Computed values

* CdCs2S2 (space group No. 72): r2SCAN energy of formation -1.22 eV/atom